DFT results

[r2SCAN+rVV10] rhombohedral C3Cl2KSc2Zr2 (R-3m, #166): elastic shear modulus = 71 GPa, modulus of elasticity in tension = 174 GPa
[PBEsol] orthorhombic V2RuB2 (vanadium ruthenium boride) (Pmmn, #59): elastic shear modulus = 208 GPa, modulus of elasticity in tension = 505 GPa
[r2SCAN+rVV10] monoclinic Cs8FH7S4Se3 (Pm, #6): elastic shear modulus = 9 GPa, modulus of elasticity in tension = 23 GPa
[r²SCAN] tetragonal SrCoGa6 intermetallic (P4/mmm, #123): elastic shear modulus = 37 GPa, modulus of elasticity in tension = 97 GPa
[r²SCAN] Y3O4F (Cmc21): elastic shear modulus = 41 GPa, modulus of elasticity in tension = 111 GPa
[r2SCAN+rVV10] rhombohedral Al2C5Cd2Ti9Tl2 (R3m, #160): elastic shear modulus = 85 GPa, modulus of elasticity in tension = 211 GPa
[r²SCAN] orthorhombic HgLi2O4Si (Pmn21, #31): elastic shear modulus = 42 GPa, modulus of elasticity in tension = 108 GPa
[r2SCAN+rVV10] MgCdGe2P4 (I-4): elastic shear modulus = 37 GPa, modulus of elasticity in tension = 94 GPa
[r2SCAN+D4] orthorhombic BiCu2S4Sb (Pmn21, #31): elastic shear modulus = 29 GPa, modulus of elasticity in tension = 74 GPa
[r²SCAN] tetragonal Ba4Cu4La2O17Ta2 (P4/mmm, #123): elastic shear modulus = 84 GPa, modulus of elasticity in tension = 212 GPa
[r²SCAN] orthorhombic Y3HfN4 (yttrium hafnium nitride) (Cmmm, #65): elastic shear modulus = 147 GPa, modulus of elasticity in tension = 353 GPa
[r²SCAN] orthorhombic MoSSe (Pnnm, #58): elastic shear modulus = 27 GPa, modulus of elasticity in tension = 65 GPa
[r²SCAN] cubic Li3LuN2 (lithium lutetium nitride) (Ia-3, #206): elastic shear modulus = 54 GPa, modulus of elasticity in tension = 136 GPa
[r²SCAN] monoclinic Ag2Ga3Mg2NaS8 (P2, #3): elastic shear modulus = 18 GPa, modulus of elasticity in tension = 49 GPa
[r2SCAN+rVV10] 1T-S2Zr: elastic shear modulus = 26 GPa, modulus of elasticity in tension = 63 GPa
[r2SCAN+U+rVV10] orthorhombic Fe2N4O13 (Fdd2, #43): elastic shear modulus = 7 GPa, modulus of elasticity in tension = 19 GPa
[r²SCAN] MnGa2S4 (I-4): elastic shear modulus = 24 GPa, modulus of elasticity in tension = 62 GPa
[r²SCAN] cubic Mo3Pd25In4 intermetallic (Pm-3m, #221): elastic shear modulus = 72 GPa, modulus of elasticity in tension = 192 GPa
[r²SCAN] hexagonal CNb2Si (P63/mmc, #194): elastic shear modulus = 118 GPa, modulus of elasticity in tension = 299 GPa
[r²SCAN] Yb2MgMnCo4Ni (Imma): elastic shear modulus = 43 GPa, modulus of elasticity in tension = 112 GPa
[r²SCAN] Li3Mg2Be2Al3S10 (P21): elastic shear modulus = 29 GPa, modulus of elasticity in tension = 74 GPa
[r²SCAN] cubic PtBiSb (platinum bismuth antimonide) (P213, #198): elastic shear modulus = 49 GPa, modulus of elasticity in tension = 126 GPa
[r²SCAN] MnFe2Hg (P4/nmm): elastic shear modulus = 20 GPa, modulus of elasticity in tension = 55 GPa
[r²SCAN] hexagonal HfTiB4 (hafnium titanium boride) (P6/mmm, #191): elastic shear modulus = 259 GPa, modulus of elasticity in tension = 582 GPa